Computed values

[LDA on r2SCAN+rVV10 geometries] unsupported 6-cation-layer HfO2 (110) slab cleaved from the tetragonal P42/nmc phase, 2 adsorbed H2O per face per 26 Å² surface unit cell, indices based on a 3.6 × 3.6 × 5.2 Å unit cell (remark: the same calculation in r2SCAN+rVV10 missed its lab check; it may have no barrier to the lower form; only metastable): surface energy σ (mean of both faces, relative to the crystal and free H2O at 0 K) = -0.68 J/m²
[r2SCAN + a Boltzmann size-effect model] D022 Al3Nb in I4/mmm, (100) top surface, current in that plane and perpendicular to [010], single crystal with fully diffuse surfaces, D022 structure (remark: not checked against measurements; its bulk resistivity comes from a calculation that missed its lab check): ρ_film (5 nm, 295 K) = 69.6 μΩ cm, ρ_film (10 nm, 295 K) = 49.2 μΩ cm, ρ_film (20 nm, 295 K) = 36.9 μΩ cm
[DFT-r2SCAN] B at the (20-21)[1-210] symmetric tilt grain boundary in hcp Ru, one solute atom per 0.72 nm² (remark: only its sign was checked against measurements; the host has moments that may be an artifact): ΔW_sep per solute atom (Rice-Wang), solute at the most stable site of either fracture surface, negative for embrittlement = -0.59 eV, change in work of separation per area, solute in the most favourable surface site on either side of the fracture = -0.13 J/m²
[r2SCAN+rVV10] amorphous SiO2 with 4.1 OH per 100 Å² of surface, reaction O-[C6H15Si]* + MoCl5 → O-MoCl4* + [C6H15Si]Cl at a full inhibitor layer of butyl(dimethylamino)dimethylsilane (bound by SiMe2(nBu)(NMe2) + H* → SiC6H15* + C2H7N; 2.1 per nm²), 1.45 nm² periodic slab model (remark: an unconfirmed saddle; one patch of a glass that a learned potential made; the slab has a lower form): Bader charge of the reacting O atom at the transition state = -1.54 e, Bader charge of the reacting Si atom at the transition state = 2.87 e, Bader charge of the reacting Mo atom at the transition state = 2.16 e, Bader charge of the reacting Cl atom at the transition state = -0.56 e
[CCSD(T)//ωB97X-D3(BJ)] gas-phase dissociative ionization e⁻ + SnH2(NMe2) → SnH2 + NMe2⁺ + 2 e⁻ (remark: not checked against measurements; a ground state's spin is unsure; the ion is taken intact, though it has a lower isomer): thermochemical threshold at 0 K = 10.56 eV
[rev-vdW-DF2] (CH3)3CN(ads) → CH3C(CH2)(CH3)N(ads) + H(ads) on Si-terminated tetragonal MoSi2(112) (remark: this method missed its lab check): activation barrier relative to the adsorbed reactant = 1.81 eV
[transition-state theory on rev-vdW-DF2//r2SCAN+rVV10] a-TiO2 with chemisorbed Ru(CO)3(tmm·H) (OH: 4.1 nm⁻², bound through O, formed from Ru(tmm)(CO)3 + O-H*), reaction Ru(CO)3(tmm·H)* + H2 → RuH(CO)3(tmm·H)* + H* (with that H on an atom that held the fragment, and then RuC7H8O3 leaves to the gas), 1.46 nm² supercell, gas pressure 10 Pa (remark: not checked against measurements; one patch of a glass that a learned potential made): Arrhenius activation energy for desorption of the gaseous product at 250 °C = 0.62 eV, log10 of the desorption rate constant of the gaseous product in s⁻¹ at 250 °C = 12.5
[PBE0-D3(BJ)] gaseous TeCl(NMe2): electric dipole moment = 2.70 D, energy of the highest occupied molecular orbital = -6.23 eV, calculated ε_LUMO − ε_HOMO = 4.30 eV, ZPVE = 218.5 kJ mol⁻¹, S°(298 K) = 365 J/(mol K), harmonic ν̃ of the most intense IR band = 3007 1/cm
[r2SCAN+rVV10] Cu2O(100) with 5.6 bridging OH per nm² (a model of copper's native oxide), full inhibitor layer of (dimethylamino)trimethylsilane (bound by SiMe3(NMe2) + H* → SiC3H9* + C2H7N), 1.43 nm² cell, 2.8 molecules per nm²: slab E_HOMO (vacuum level = 0) = -3.82 eV, LUMO energy of the slab relative to the vacuum level = -2.66 eV
[scalar-relativistic CCSD(T)] magnesium–vanadium neutral-atom pair in isolation, lowest state found, referenced to the free atoms (remark: not checked against measurements): interaction potential at an internuclear distance of 0.45 Å = 821.3 eV, interaction potential at an internuclear distance of 0.5 Å = 600.0 eV, interaction potential at an internuclear distance of 0.6 Å = 346.4 eV, interaction potential at an internuclear distance of 0.7 Å = 219.8 eV, interaction potential at an internuclear distance of 0.9 Å = 100.3 eV, interaction potential at an internuclear distance of 1 Å = 65.33 eV
[PBEsol at r2SCAN's lattice] corundum (aluminum(III) oxide), C_Al-C_Al complex, charge state -4, C1 symmetry: bond length r(C–C) in the defect center = 1.308 Å
[HSE06 on r2SCAN+rVV10 geometries] monoclinic (P21/c) ZrO2 with Pb on 3.12% of the cation sites and compensating vacancies on 1.56% of the O sites, stress-free, one quasi-random Zr31PbO63 cell (remark: not checked against measurements): calculated bandgap energy (counting any defect levels) = 4.04 eV
[RPBE//rev-vdW-DF2] the reaction H2* + Cl* → HCl* + H* on Co(0001) (remark: not checked against measurements): reaction energy E_rxn, non-interacting separate adsorbates = 0.80 eV
[r2SCAN-D4//ωB97X-D3(BJ)] NBr2 + Br channel of gas-phase NBr3 dissociation (remark: not checked against measurements): BDE(0 K) = 1.03 eV
[PBE0-D3(BJ)/SMD//B3LYP-D4 with no outer waters] the aqueous conversion of [Ga(C3H4N2)(OH)(H2O)4]²⁺ (octahedral, singlet, ligand bound by 1 ring N, protonated at ring N) to [Ga(C3H4N2)(OH)(H2O)3]²⁺ (trigonal bipyramidal, singlet, ligand bound by 1 ring N, protonated at ring N), balanced by liquid water; ligand, in any protonation state: pyrazole (remark: not checked against measurements): standard Gibbs free energy change at 25 °C = 16.5 kJ mol⁻¹
[r2SCAN+rVV10] single cobalt adatom on Ta(110) whose surface layer is a quarter Al (remark: not checked against measurements; the added element's arrangement is assumed): surface migration energy by the hopping mechanism, easiest direction = 0.865 eV, barrier for replacement of a surface-layer atom by the adatom (exchange process) = 1.174 eV
[harmonic transition-state theory on rev-vdW-DF2] the reaction Ti(NH)Cl4* → Ti(HCl)NCl3* on N/Ti-terminated TiN(100) (remark: this method missed its lab check on barriers; no saddle was found on the path): log10 kf(200 °C) in s⁻¹ = -0.3, log10 kf(300 °C) in s⁻¹ = 2.3, log10 kf(400 °C) in s⁻¹ = 4.1
[ωB97X-D3(BJ)] gaseous Zr(SiCl3)Cl3, name: trichloro(trichlorosilyl)zirconium: r(Zr-Si) = 2.679 Å, distance from the zirconium centre to a ligand chlorine atom = 2.307 Å, smallest Cl–Zr–Cl bond angle = 115 °, widest Cl–Zr–Cl angle = 116 °, min ∠Cl-Zr-Si = 102 °, θ_max(Cl–Zr–Si) = 103 °
[r2SCAN+rVV10] Y,Ce-codoped polar orthorhombic (Pca2_1) ZrO2 with Y on 12.5% and Ce on 6.25% of the cation sites and compensating vacancies on 3.12% of the O sites, fully relaxed, single Zr26Y4Ce2O62 SQS (remark: the polar phase is strongly distorted): cell volume normalized per cation site = 34.83 Å^3, average anion off-centring along the polar direction, relative to the fluorite sites = 0.206 Å
[r2SCAN+rVV10] coherent epitaxial Fe film on Mo(110), 1 ML film: WF = 4.36 eV, d_min between first-ML atoms and substrate Mo = 2.53 Å, QTAIM (Bader) charge per atom of the first layer = -0.05 e, magnitude of the topmost atomic layer's Hirshfeld magnetic moment per atom (spin only) = 2.95 Bohr magnetons, εd − EF (top layer) = -1.21 eV
[PBEsol on HSE06 geometries] elemental silicon-I, F_i-Pt_Si complex, charge 0, spin 1/2, about Cs symmetry, nucleus: Si with 1 F at 1.85 Å, 1 Pt at 2.25 Å and 2 Si at 2.34 Å, 2.25 Å from the atom with the most spin (remark: not a gapped ground state in this method; sensitive to the k-mesh): site spin magnetisation (Voronoi-cell integration) = 0.026 electrons
[optB88-vdW//r2SCAN+rVV10] hydroxylated monoclinic ZrO2(-111) with 4.5 bridging OH nm⁻², reaction O-H* + Hf(NMe2)4 → O-Hf(NMe2)3* + HNMe2 (Hf(NMe2)4 = tetrakis(dimethylamido)hafnium), 1.33 nm² periodic slab model (remark: not checked against measurements; the gaseous product is hardly bound there): reaction energy before product desorption, relative to the separated reactants = -2.97 eV
[scalar-relativistic ωB97M-V] an isolated pair of neutral Zr and I atoms, lowest electronic state found, classical scattering by the repulsive part of the potential, by centre-of-mass energy (remark: not checked against measurements): σm at 100 eV = 5.82 Å², σm at 300 eV = 3.56 Å², σm at 1000 eV = 1.91 Å², σm at 3000 eV = 1.02 Å²
[HSE06 on r2SCAN geometries] low-density a-InGaZnO4 model with ρ = 4.75 g·cm⁻³, Ga atom (neighbours O at 1.82, 1.84 and 1.88 Å; H at 1.73 Å; nearest metal Zn at 2.96 Å; 1.7 Å from the defect) at an O vacancy holding one H (charge +1; as H on metal; the missing O was bonded to 2 Ga and 1 Zn; nearest metals Ga at 1.7 Å, Ga at 1.9 Å, Zn at 2.3 Å, Ga at 3.6 Å and In at 3.8 Å) (remark: such values missed their lab check; a learned potential made the glass): C_Q(⁷¹Ga) = 22.7 MHz, electric field gradient asymmetry parameter = 0.35